Simulation summary

[RPBE on rescaled r2SCAN geometries] MoP (P-6m2), self-supporting film (orientation (0001), thickness 0.8 nm), 5 atomic layers, Mo-terminated on both sides, ordered Cl adlayer of 5.5 atoms/nm² on the top surface, T = 300 K, transport along [11-20] (remark: not checked against measurements; the adsorbed atoms are so close that they probably repel and overlap): ballistic Landauer conductance per width = 7.19 G₀/nm, Sharvin conductance per unit cross section GSh/A = 0.696 ×10¹⁵ S/m², conductance per unit cross section relative to bulk in the ballistic limit = 1.15, electrical conductivity normalized to the bulk value for the same constant relaxation time = 0.490
[rev-vdW-DF2//r2SCAN+rVV10] native copper oxide modeled as Cu2O(100) with 5.6 bridging OH nm⁻², HfCl4 adsorbed on a full inhibitor layer of 3-hexyne (bound by hexyne + H* → C6H11*; 2.8 per nm²), less one molecule per cell,, 1.43 nm² surface unit cell (remark: not checked against measurements; includes a rearrangement of the surface): adsorption energy of the intact molecule, negative when bound = -0.95 eV
[ωB97M-V//ωB97X-D3(BJ)] WF3Cl2⁻ + F dissociation channel of electron attachment to an isolated WF4Cl2 molecule (remark: not checked against measurements): Eth (thermochemical, 0 K) = 1.14 eV
[transition-state theory on HSE06-D3(BJ)//r2SCAN+rVV10 with a ωB97M-V cluster correction] otherwise H-covered Si(001)-2×1, reaction SiH2Cl2(g) → SiH2Cl* + Cl* (dissociative adsorption; SiH2Cl goes to the Sn atom and Cl to the Si atom) at the two atoms of one dimer (bare Si and bare Sn), 2.36 nm² cell (remark: r2SCAN+rVV10 missed its lab check on barriers; a barrierless path may exist): log10 k_ads→TS (k in s⁻¹) at 800 °C = 9.6, log10 k_ads→TS (k in s⁻¹) at 1000 °C = 10.0
[HSE06 (partly with r2SCAN force constants) + T-matrix and Boltzmann transport] 3C-GaP, Ga-site B, neutral, defect concentration 1 × 10²⁰ cm⁻³ (remark: the same calculation in r2SCAN missed its lab check): avg. phonon-defect relaxation rate 1/τ_def (f = 0.5 THz) = 0.010 ns⁻¹, avg. phonon-defect relaxation rate 1/τ_def (f = 1 THz) = 0.17 ns⁻¹, avg. phonon-defect relaxation rate 1/τ_def (f = 1.5 THz) = 1.0 ns⁻¹, avg. phonon-defect relaxation rate 1/τ_def (f = 2 THz) = 4.1 ns⁻¹, avg. phonon-defect relaxation rate 1/τ_def (f = 3 THz) = 33 ns⁻¹
[LDA on PBEsol geometries] TaN (Fm-3m), randomly distributed substitutional Si on Ta sites, 24% of Ta sites, equivalent to 12.0 per 100 total lattice sites (remark: the perfect host distorts too; many defects may have changed form on relaxing): N(EF) = 0.26 states/(eV atom)
[HSE06 (partly with r2SCAN force constants) + T-matrix and Boltzmann transport] MgO (Fm-3m), Mg-site Al, +1 charge state, 1 × 10²⁰ defects per cm³, excluding phonon scattering by free carriers (remark: the same calculation in r2SCAN missed its lab check on dopants that give free carriers): average phonon-defect relaxation rate 1/τ at 2 THz, mass mismatch only = 0.0011 ns⁻¹, average phonon-defect relaxation rate 1/τ at 3 THz, mass mismatch only = 0.0064 ns⁻¹, average phonon-defect relaxation rate 1/τ at 4 THz, mass mismatch only = 0.023 ns⁻¹, average phonon-defect relaxation rate 1/τ at 6 THz, mass mismatch only = 0.19 ns⁻¹, average phonon-defect relaxation rate 1/τ at 8 THz, mass mismatch only = 2.2 ns⁻¹, average phonon-defect relaxation rate 1/τ at 12 THz, mass mismatch only = 1.2 ns⁻¹
[r2SCAN+rVV10] hexafluorobutadiene adsorbed on fluorinated monoclinic HfO2(001), with 7.6 bridging F per nm², adsorbed as the whole molecule, 0.95 per square nanometre (remark: one of several forms of this termination; the surface is metastable, as it has a lower form; at best metastable, as a reacted form is lower in r2SCAN+rVV10): net QTAIM charge of the adsorbate = -0.09 e, vacuum energy level shift on adsorption = 0.40 eV
[HSE] 3C-SiC, W in an interstitial position, lowest-energy state along the hop path (remark: not checked against measurements): relaxation volume in charge state +1 with the Fermi level at the valence band maximum = 21.6 Å3, V_rel (q = +1, EF = CBM) = 21.2 Å3
[RPBE ΔSCF on r2SCAN+rVV10 geometries] uncovered (111) face of CoSi2 with a terminal silicon–cobalt–silicon trilayer, O atom (bonded to C, and to Si of the surface; O-C 1.28 Å, O-surface Si 1.82 Å) of intact adsorbed W(CO)6, 0.91 nm⁻² coverage (remark: its lab check passed, but had no case like this; partly dissociated, with a bond stretched by over 18%; at best metastable, as a reacted form is lower): O 1s binding energy (referenced to the Fermi level, calibrated to one measured line) = 532.07 eV
[r2SCAN+rVV10] short-circuited Rh(111)/Hf0.5Zr0.5O2(111)/Rh(111) capacitor with the film in the ferroelectric Pca2_1 phase, 6 cation planes thick, ordered alloy, fcc Rh strained to fit the film, abrupt single-domain model, polarization counted from cubic fluorite, polarized from bottom to top, with one O vacancy in the outermost layer at the top interface, one per 45 Å², neutral cell, planes counted from the interface that the polarization points away from (remark: not checked against measurements): cation–anion polar displacement along the film normal in cation plane 1 = 0.14 Å, cation–anion polar displacement along the film normal in cation plane 2 = 0.17 Å, cation–anion polar displacement along the film normal in cation plane 3 = 0.17 Å, cation–anion polar displacement along the film normal in cation plane 4 = 0.17 Å, cation–anion polar displacement along the film normal in cation plane 5 = 0.17 Å, cation–anion polar displacement along the film normal in cation plane 6 = 0.22 Å
[transition-state theory with Eckart tunneling on r2SCAN-D4//ωB97X-D3(BJ)] gas-phase proton-transfer reaction AlH(CH3)2 + HI → AlH(CH3)I + CH4 (remark: the same calculation in ωB97M-V missed its lab check on rates): common logarithm of the high-pressure limiting rate coefficient in cm³ molecule⁻¹ s⁻¹ at 100 °C = -11.8, common logarithm of the high-pressure limiting rate coefficient in cm³ molecule⁻¹ s⁻¹ at 200 °C = -12.0, common logarithm of the high-pressure limiting rate coefficient in cm³ molecule⁻¹ s⁻¹ at 300 °C = -12.1, common logarithm of the high-pressure limiting rate coefficient in cm³ molecule⁻¹ s⁻¹ at 400 °C = -12.1
[transition-state theory on r2SCAN+rVV10 (no better than guessing on published processes)] bare W(110) vs. AlN(0001) with θ(NH2) = 0.75 and θ(NH3) = 0.25 per top Al atom, initial uptake of tetrakis(dimethylamido)hafnium after the inhibitor bis(dimethylamino)dimethylsilane (100 Pa; a layer with a one-molecule gap in each cell wherever it stays), precursor supplied at 10 Pa (remark: this method missed its lab check on sticking probabilities; first steps on ideal surfaces, not a film's selectivity; this approach missed its lab check on selectivity; uptake on W(110) may be too high): log10 of the relative uptake rate on W(110) versus AlN at 150 °C = 8.2, log10 of the relative uptake rate on W(110) versus AlN at 250 °C = 8.2, log10 of the relative uptake rate on W(110) versus AlN at 350 °C = 8.2
[rev-vdW-DF2] *HCO → *CO + *H on the N/Ti-terminated TiN(100) facet (remark: this method missed its lab check): ETS − EIS, with the adsorbed reactant as initial state = 0.62 eV
[RPBE on rescaled rev-vdW-DF2 geometries] one N atom filling a monovacancy 3.7 Å beneath the Cu(110) surface, N shifts off the site during geometry optimization (remark: the same calculation in rev-vdW-DF2 missed its lab check on pure metals): reaction energy of N-for-Cu substitution by NH3 gas, with 3/2 H2(g) and solid Cu as by-products = 3.81 eV
[harmonic transition-state theory on r2SCAN+rVV10//rev-vdW-DF2] the reaction CH3CCHCCH2* → CH2CCHCCH2* + H* on Sc/Si-terminated ScSi(010) (axes c < a < b) (remark: the same calculation in rev-vdW-DF2 missed its lab check on barriers): log10 of the rate constant of the forward reaction in s⁻¹ at 200 °C = 1.9, log10 of the rate constant of the forward reaction in s⁻¹ at 300 °C = 3.8, log10 of the rate constant of the forward reaction in s⁻¹ at 400 °C = 5.1, common logarithm of the rate constant of the back reaction in s⁻¹ per site, at 300 °C and unit coverages = 2.9
[PBE0-D3(BJ)//ωB97X-D3(BJ)] gas-phase ion-pair dissociation e⁻ + SOF → SO⁺ + F⁻ + e⁻ (remark: not checked against measurements): Eth (thermochemical, 0 K) = 10.93 eV
[r2SCAN with HSE06 band edges] zincblende ZnS, S-site Sb (remark: a charge may not be stable; may be too deep; the host's gap may be too narrow; this method missed its lab check): (+1/+2) thermodynamic transition level above the valence band edge = 0.27 eV, (+1/+2) thermodynamic transition level below the conduction band edge = 3.11 eV
[ωB97M-V//ωB97X-D3(BJ)] gas-phase dissociative electron attachment e⁻ + PH2(SMe) → PH(SMe) + H⁻ (remark: not checked against measurements): Eth (thermochemical, 0 K) = 2.39 eV
[RPBE] L12 Al3Lu (Pm-3m) (remark: not checked against measurements): Fermi surface area (both spin channels included) = 24.5 Å⁻², Fermi velocity averaged over the Fermi surface = 9.27 ×10⁵ m/s, N(EF) = 0.362 states/(eV atom)
[scalar-relativistic r2SCAN] isolated neutral Cr–Pt diatomic system, lowest state found, φ defined by V(r) = (Z_1Z_2e²/4πε_0r)φ(r) (remark: not checked against measurements; lacks spin-orbit coupling, which matters here): Coulomb screening function at an internuclear distance of 1 Å = 0.00535, Coulomb screening function at an internuclear distance of 1.1 Å = 0.00357, Coulomb screening function at an internuclear distance of 1.2 Å = 0.00236, Coulomb screening function at an internuclear distance of 1.3 Å = 0.00153, Coulomb screening function at an internuclear distance of 1.4 Å = 0.000968, Coulomb screening function at an internuclear distance of 1.5 Å = 0.000564
[r²SCAN] non-crystalline InGaZnO4 formed by cooling at 270 kelvin per picosecond, In atom (neighbours O at 2.02, 2.03, 2.04 and 2.06 Å; nearest metal In at 3.14 Å; 2.27 Å from the defect) at an O vacancy (charge +2; the missing O was bonded to 2 In, 1 Ga and 1 Zn; nearest metals In at 2.3 Å, Zn at 2.5 Å, In at 3.0 Å, Ga at 3.3 Å and Ga at 3.4 Å) (remark: such values missed their lab check, which had only other elements; a learned potential made the glass; includes a lasting rearrangement of the glass; the sign means little, as η is near 1): C_Q(¹¹⁵In) = 309 MHz, ηQ = 0.91
[r2SCAN+rVV10] bare Mo(110) surface, surface Mo atom (bonded to 10 Mo, and to N of the adsorbate; 0.1 Å above the adsorbate-free surface's top heavy atom; one of 3 alike) beside intact adsorbed benzotriazole, 0.89 nm⁻² coverage: smallest bonded Mo–Mo distance = 2.62 Å, d_max(Mo–Mo) = 3.19 Å, distance from surface Mo to the bonded N atom of the adsorbate = 2.22 Å
[rev-vdW-DF2] the reaction CHCO* → CHC* + O* on Ru(10-11) (remark: not checked against measurements): reaction energy at infinite separation of the adsorbed species = -0.94 eV
[r2SCAN+rVV10] F-capped α-cristobalite SiO2 (101) facet (4.9 F per nm² before adsorption) loaded with 1.2 adsorbed HF per nm², removal of one surface atom as H2O(g), surface unit cell of 1.63 nm² (remark: not checked against measurements; a rebuilt layer, which a real surface needn't reach; an upper bound): ΔE_rem (minimum over sites found, any ligands supplied by the surface) = 0.20 eV
[RPBE + Boltzmann transport] hcp Os: EMFP at 295 K, ∥ a (ρλ product / phonon-limited resistivity) = 7.31 nm, phonon-limited electron mean free path at 295 K along the c axis, calculated as ρλ divided by the phonon-limited resistivity = 7.25 nm, λe along a (current-weighted, T = 295 K) = 7.98 nm, current-weighted average electronic mean free path in the c direction at 295 K = 7.79 nm
[LAK on r2SCAN geometries] amorphous InGaZnO_x (In/Ga/Zn molar ratio 1/4/1), O atom (bonded to 1 In, 2 Ga and 1 Zn; 2.81 Å from the defect) at interstitial H (charge -1; as a hydroxyl; nearest metals Ga at 2.4 Å, Ga at 2.5 Å, In at 2.6 Å, Ga at 2.7 Å and In at 2.9 Å) (remark: such values missed their lab check; a learned potential made the glass; metals trap two of the electrons, and in HSE06 such forms are almost never as stable as charge +1; includes a lasting rearrangement of the glass; the sign means little, as η is near 1): ¹⁷O NMR quadrupolar coupling parameter C_Q = 3.10 MHz
[r2SCAN+rVV10] Si(100)(2×1)-H, one H atop each dimer atom, etch step (*Si)2(*SiH)SiF + H2O(g) → (*Si)2SiF(OH) + *SiH2 (H2O breaking the Si-Si dimer bond), surface unit cell of 1.18 nm² (remark: not checked against measurements): reactant adsorption energy before reaction (negative means binding) = -0.29 eV, reaction energy relative to the separated reactants = -1.15 eV
[ωB97X-D3(BJ)] gaseous CaF⁻, singlet, anion of: calcium monofluoride: Hirshfeld charge on Ca = -0.48 e, Hirshfeld charge on F = -0.52 e
[PBEsol on HSE06 geometries] cubic GaAs, vacancy–H complex (V_Ga–H_i), charge -1, spin 1/2, about Cs symmetry, nucleus: Ga with 4 As at 2.43 to 2.48 Å, 2.43 Å from the atom with the most spin, mean of 2 alike (remark: probably depends on the cell's size; rough, as it's sensitive to the k-mesh; the isotropic part lacks core polarization): ⁶⁹Ga isotropic hyperfine coupling = -10.1 MHz, anisotropic part (A∥ − a_iso)/2 of the ⁶⁹Ga hyperfine interaction = 1.58 MHz
[HSE] Ti2GeC MAX phase (P63/mmc), DFT-r2SCAN optimised crystal structure: Sharvin conductance per unit area through the (0001) plane = 0.470 ×10¹⁵ S/m², Sharvin conductance per unit area through the (10-10) plane = 0.618 ×10¹⁵ S/m², Sharvin conductance per unit area through the (11-20) plane = 0.622 ×10¹⁵ S/m², Sharvin conductance per unit area through the (10-11) plane = 0.629 ×10¹⁵ S/m²
[binary-encounter-Bethe (BEB) theory on Hartree-Fock orbitals with an ωB97M-V threshold] gaseous TiCl3, name: titanium trichloride (remark: not checked against measurements; Hartree-Fock's electronic state may differ from DFT's): electron-impact TICS at 10 eV = 0.0982 Å², electron-impact TICS at 12 eV = 0.467 Å², electron-impact TICS at 15 eV = 1.70 Å², electron-impact TICS at 20 eV = 4.93 Å², electron-impact TICS at 30 eV = 8.87 Å², electron-impact TICS at 50 eV = 11.9 Å²